Computed values

compound; space group; system; theory; remark; substitutional energy [eV]
hexagonal BaSi2; #191; Ni_Si defect, 1 in 24; LDA; doubtful: it includes the strain energy of another functional's geometry; -1.1